Calculated properties

thermal ALD of RhAl on the Al/Rh-terminated (110) surface of RhAl (first half-cycle RhH(PF3)4, second half-cycle AlH3(N(CH3)3)), doses: 10 Pa for 2 s then 100 Pa for 10 s, with 5 s purges; a mean-field microkinetic model on rev-vdW-DF2 (worse than guessing on published processes) (remark: this model missed its lab check; growth from the precursor alone may be false; saturation is unsure, as dense layers rebuild the surface; the cycles deposit an excess of the co-reactant's metal, with solid C favoured; the co-reactant alone keeps depositing its own metal); net Al growth per cycle at 100 °C: 7.5 atoms/nm²; net Rh growth per cycle at 100 °C: 0.00 atoms/nm²; net Al growth per cycle at 200 °C: 6400 atoms/nm²; net Rh growth per cycle at 200 °C: 0.0070 atoms/nm²; net Al growth per cycle at 300 °C: 1.4e+06 atoms/nm²; net Rh growth per cycle at 300 °C: 0.019 atoms/nm²
TiN(111) ending in a complete oxygen layer at the would-be nitrogen sites, with every third O atom bonded to H, reaction Mo(cht)(CO)3 → Mo(cht)(CO)2* + CO (Mo(cht)(CO)3 = tricarbonyl(cycloheptatriene)molybdenum), supercell area 0.93 nm², p_gas = 10 Pa; transition-state theory on optB88-vdW//r2SCAN+rVV10 (remark: not checked against measurements); EA (Arrhenius) for volatile product desorption at 250 °C: 0.27 eV; log10 k in s⁻¹ for the product desorption step at 250 °C: 11.9
Mo(CH2CHCH2)(CO)2* → Mo(CO)2* + CH2CHCH2* on Mo(110); harmonic transition-state theory on RPBE//rev-vdW-DF2 (remark: the barrier may be too low, as DFT didn't follow the whole path); log10 of the forward rate constant in s⁻¹ at 200 °C: 4.3; log10 of the forward rate constant in s⁻¹ at 300 °C: 5.8; log10 of the forward rate constant in s⁻¹ at 400 °C: 6.9; log10(k_rev/s⁻¹) at 300 °C, per site at unit coverages: 4.0
surface-bound Ir(CH2CHCH) on IrSi (011) in the b < a < c axis setting, Si-terminated; rev-vdW-DF2; nearest surface Si distance from adsorbate Ir: 2.29 angstrom; shortest bond from adsorbate Ir to surface Ir: 2.66 angstrom; nearest surface Si distance from adsorbate C: 1.88 angstrom; nearest surface Ir distance from adsorbate C: 2.17 angstrom; length of the longest C-H bond within the adsorbed species: 1.10 angstrom; length of the longest Ir-C bond within the adsorbed species: 2.36 angstrom
bixbyite In2O3, ruthenium substitutional on indium, most stable geometry for each charge state; DD-r2SCAN (remark: the supercell may bias an open shell's anisotropy; not checked against measurements); lowest principal value of the defect elastic dipole, q = +1, Fermi energy at the valence-band maximum (expansion positive): -7.8 eV; middle principal elastic dipole moment at charge +1, Fermi level at VBM (sign convention: positive expands the crystal): -6.2 eV; most positive principal value of the elastic dipole tensor for charge state +1, Fermi level pinned at the VBM (positive for an expansive defect): -5.8 eV
gas-phase reaction W(C6H6)(CO)3 → W(CO)3 + C6H6; PBE0-D3(BJ) (remark: not checked against measurements); bond dissociation energy at 298 K (as an enthalpy): 317.2 kJ/mol; reaction entropy ΔSr (298 K, 1 bar): 167 J/(mol K)
Pd2Si in P-62m, randomly placed Si atoms on Pd sites, 5.8 per 100 lattice sites, or 9% of the Pd sites, atoms at rest, averaged over directions; r2SCAN + Kubo-Greenwood on PBEsol geometries (remark: not checked against measurements; part may come from the host's own distortion; many defects may have changed form on relaxing; a cell changed shape, which a film might not allow); residual (zero-temperature) resistivity: 133 micro-ohm cm; ρ_res/c (c = defect concentration): 23 μΩ cm per % of sites
the gas-phase dissociative electron attachment e⁻ + SiMe(SiH3) → Si(SiH3)⁻ + CH3; ωB97M-V//ωB97X-D3(BJ) (remark: not checked against measurements); 0 K thermochemical threshold energy: 1.47 eV
amorphous Ga-Zn oxide (Ga:Zn = 5:1), O atom (bonded to 2 Ga and 2 Zn; to 2 Ga and 1 Zn without the defect; 3.70 Å from the defect) at an O vacancy holding one H (charge -1; as H on metal; the missing O was bonded to 2 Ga and 1 Zn; nearest metals Ga at 1.2 Å, Ga at 1.8 Å, Zn at 2.5 Å, Ga at 3.3 Å and Ga at 3.3 Å); DFT-r2SCAN (remark: not checked against measurements; a learned potential made the glass; metals trap two of the electrons, and in HSE06 such forms are almost never as stable as charge +1; without the cell's charged background, about 0.2 eV higher per unit of positive charge; with the core hole its sign may differ); initial-state O 1s core-level binding energy shift relative to the O average in the defect-free film: 0.29 eV; O 1s binding energy shift without final-state effects, relative to the same atom in the absence of the defect: 0.42 eV
silicon dangling bond with three silicon back bonds near the interface of HfO2 on SiO2/Si(001), 0.6 Å into the Si from interface 4, the lower (001) face of Si against SiO2, total charge 0, reaction: Si• + NH3 → Si-NH2 + H; HISS (remark: one path at one site in one model; the bonds that change differ from those named; the released atom ends up bonded, not free; not checked against measurements); activation barrier in the forward direction: 1.57 eV
bare (001) surface of C54-TiSi2, surface Ti atom (bonded to 8 Si, and to C of the adsorbate; level with the adsorbate-free surface's top heavy atom) beside intact adsorbed W(CO)6, areal coverage of 0.64 per square nanometer; r2SCAN ΔSCF on r2SCAN+rVV10 geometries (remark: its lab check passed, but had no case like this; the thin slab distorts; the surface is metastable, as it has a lower form; its calibration, in a metal, may not carry over; at best metastable, as a reacted form is lower); titanium 2p3/2 electron binding energy below the Fermi level after calibration against a single experimental peak: 453.88 eV
CO adsorbed on O-precovered Ru(10-15) with 8.9 O atoms per nm², slab cell with a surface area of 1.35 nm²; r2SCAN+rVV10//rev-vdW-DF2 (remark: the same calculation in rev-vdW-DF2 missed its lab check on clean surfaces; the search may have missed a lower arrangement of the layer); adsorption energy E_ads (negative = bound): -1.65 eV; adsorption energy penalty vs. the clean surface (positive = weaker binding): 0.75 eV
unmodified (-111) face of monoclinic-phase HfO2, ligand transfer O* + CCl4 → O-CCl3* + Cl*, which hands Cl to a top Hf atom (originally bonded to 6 O), 1.31 nm² slab cell; r2SCAN+rVV10 (remark: not checked against measurements; the ligand ends on another atom); ΔE from the separated reactants to the product: -3.32 eV
[Hf(SO3)(OH)2(H2O)3] (solvent: water), pentagonal bipyramidal, singlet, ligand bound by 2 O; ligand, in any protonation state: sulfite; B3LYP-D4/C-PCM with no outer waters; harmonic frequency of the highest-energy normal mode: 3841 cm^-1
Pt in place of one Ir atom 2.2 Å below the Ir(111) surface; r2SCAN+rVV10 on rescaled rev-vdW-DF2 geometries (remark: the same calculation in rev-vdW-DF2 missed its lab check on pure metals); substitution energy E_sub (Pt on the Ir site, elemental solid reference states): 0.30 eV; energy change on moving the impurity to this site from an equivalent site 4.4 Å below the surface: 0.08 eV
aqueous conversion of [Ni(C6H15NO3)(H2O)2]²⁺ (octahedral, triplet, ligand bound by 3 alcohol OH and 1 amine N, protonated at coordinated alcohol O ×3) to [Ni(C6H15NO3)(H2O)4]²⁺ (octahedral, triplet, ligand bound by 1 alcohol OH and 1 amine N, protonated at alcohol O ×2 and coordinated alcohol O), balanced by liquid water; ligand, in any protonation state: triethanolamine; LC-ωPBE-D3(BJ)/SMD//B3LYP-D4 with no outer waters (remark: not checked against measurements); standard ΔG at 25 °C: 44.2 kJ/mol